{"formula": "reaction MoO(acac)2* → Mo(acac)2* + O* on Mo(110)", "case": "acac: acetylacetonate", "xc": "harmonic transition-state theory on r²SCAN+rVV10//rev-vdW-DF2", "remark": "the same calculation in rev-vdW-DF2 missed its lab check on barriers", "log10(kf/s⁻¹) at 200 °C": 5.1, "log10(kf/s⁻¹) at 300 °C": 6.5, "log10(kf/s⁻¹) at 400 °C": 7.5, "common logarithm of the rate constant of the back reaction in s⁻¹ per site, at 300 °C and unit coverages": -3.2}
{"formula": "H2O(a) + O(a) → 2 OH(a) step on the Al3Sc(111) slab with both Al and Sc in the terminating layer", "xc": "harmonic transition-state theory on rev-vdW-DF2", "remark": "this method missed its lab check on barriers", "lg(kf/s⁻¹) at 200 °C, site-normalised, unit coverages": 8.2, "lg(kf/s⁻¹) at 300 °C, site-normalised, unit coverages": 8.9, "lg(kf/s⁻¹) at 400 °C, site-normalised, unit coverages": 9.4, "common logarithm of the rate constant of the back reaction in s⁻¹ per site, at 300 °C and unit coverages": 9.4}
{"formula": "elementary step SiIOH* + * → OH* + SiI* on tetragonal WSi2(112) with Si termination", "xc": "harmonic transition-state theory on rev-vdW-DF2", "remark": "this method missed its lab check on barriers", "log10(kf/s⁻¹) at 200 °C": 8.4, "log10(kf/s⁻¹) at 300 °C": 9.1, "log10(kf/s⁻¹) at 400 °C": 9.6, "common logarithm of the rate constant of the back reaction in s⁻¹ per site, at 300 °C and unit coverages": 6.8}
{"formula": "the reaction SiCl2F* → SiCl2* + F* on Si-terminated tetragonal MoSi2(112)", "xc": "harmonic transition-state theory on r²SCAN+rVV10//rev-vdW-DF2", "remark": "the same calculation in rev-vdW-DF2 missed its lab check on barriers; the saddle has no imaginary mode on a rigid slab", "log10(kf/s⁻¹) at 200 °C": 6.8, "log10(kf/s⁻¹) at 300 °C": 7.7, "log10(kf/s⁻¹) at 400 °C": 8.4, "common logarithm of the rate constant of the back reaction in s⁻¹ per site, at 300 °C and unit coverages": 5.8}
{"formula": "C2H4* dissociation to 2 CH2* on the Al/Co termination of CoAl(110)", "xc": "harmonic transition-state theory on r²SCAN+rVV10//rev-vdW-DF2", "remark": "the same calculation in rev-vdW-DF2 missed its lab check on barriers; the energy of spin polarization is rev-vdW-DF2's; the program warned about an electronic state; the slab's lower magnetic state isn't used", "log10(kf/s⁻¹) at 200 °C": -0.8, "log10(kf/s⁻¹) at 300 °C": 1.7, "log10(kf/s⁻¹) at 400 °C": 3.5, "common logarithm of the rate constant of the back reaction in s⁻¹ per site, at 300 °C and unit coverages": 2.8, "log10 of the fraction of gas-phase collisions with the surface that lead to reaction at 300 °C": -0.8}
{"formula": "scission of surface-bound CH3NCH into surface-bound CH3N and CH on the Al termination of θ-CuAl2(001)", "xc": "harmonic transition-state theory on r²SCAN+rVV10//rev-vdW-DF2", "remark": "the same calculation in rev-vdW-DF2 missed its lab check on barriers", "log10(kf/s⁻¹) at 200 °C": 1.0, "log10(kf/s⁻¹) at 300 °C": 3.1, "log10(kf/s⁻¹) at 400 °C": 4.6, "common logarithm of the rate constant of the back reaction in s⁻¹ per site, at 300 °C and unit coverages": -8.8}
{"formula": "elementary step CH3C(C)NC* → CH2C(C)NC* + H* at the Co/Si-terminated (100) surface of CoSi", "xc": "harmonic transition-state theory on rev-vdW-DF2", "remark": "this method missed its lab check on barriers", "log10(kf/s⁻¹) at 200 °C": 6.5, "log10(kf/s⁻¹) at 300 °C": 7.6, "log10(kf/s⁻¹) at 400 °C": 8.3, "common logarithm of the rate constant of the back reaction in s⁻¹ per site, at 300 °C and unit coverages": 9.6}
{"formula": "the reaction CH3NCH* → CH3NC* + H* on Ru(0001)", "xc": "harmonic transition-state theory on rev-vdW-DF2", "remark": "this method missed its lab check on barriers", "log10(kf/s⁻¹) at 200 °C": 7.0, "log10(kf/s⁻¹) at 300 °C": 8.1, "log10(kf/s⁻¹) at 400 °C": 9.0, "common logarithm of the rate constant of the back reaction in s⁻¹ per site, at 300 °C and unit coverages": 6.9}
{"formula": "elementary step CH3CH(CH2)CH3* → CH3C(CH2)CH3* + H* at the Al/Ir-terminated (110) surface of IrAl", "xc": "harmonic transition-state theory on r²SCAN+rVV10//rev-vdW-DF2", "remark": "the same calculation in rev-vdW-DF2 missed its lab check on barriers", "log10(kf/s⁻¹) at 200 °C": 9.4, "log10(kf/s⁻¹) at 300 °C": 10.1, "log10(kf/s⁻¹) at 400 °C": 10.6, "common logarithm of the rate constant of the back reaction in s⁻¹ per site, at 300 °C and unit coverages": 2.8}
{"formula": "SiH2CH3(a) → CH3(a) + SiH2(a) at the Si-terminated NiSi2(111) surface", "xc": "harmonic transition-state theory on r²SCAN+rVV10//rev-vdW-DF2", "remark": "the same calculation in rev-vdW-DF2 missed its lab check on barriers", "log10(kf/s⁻¹) at 200 °C": -2.7, "log10(kf/s⁻¹) at 300 °C": -0.1, "log10(kf/s⁻¹) at 400 °C": 1.6, "common logarithm of the rate constant of the back reaction in s⁻¹ per site, at 300 °C and unit coverages": -1.0}
{"formula": "reaction CH3CH2C(O)CHCHCHCH* + O* → CH3CH2C(O)CCHCHCH* + OH* on the Co(0001) surface", "xc": "harmonic transition-state theory on RPBE//rev-vdW-DF2", "lg(kf/s⁻¹) at 200 °C, site-normalised, unit coverages": 0.7, "lg(kf/s⁻¹) at 300 °C, site-normalised, unit coverages": 2.9, "lg(kf/s⁻¹) at 400 °C, site-normalised, unit coverages": 4.5, "common logarithm of the rate constant of the back reaction in s⁻¹ per site, at 300 °C and unit coverages": 4.2}
{"formula": "reaction C2H5* + O* → C2H4* + OH* on the Ir(111) surface", "xc": "harmonic transition-state theory on rev-vdW-DF2", "remark": "this method missed its lab check on barriers", "lg(kf/s⁻¹) at 200 °C, site-normalised, unit coverages": 1.1, "lg(kf/s⁻¹) at 300 °C, site-normalised, unit coverages": 3.1, "lg(kf/s⁻¹) at 400 °C, site-normalised, unit coverages": 4.4, "common logarithm of the rate constant of the back reaction in s⁻¹ per site, at 300 °C and unit coverages": 3.0}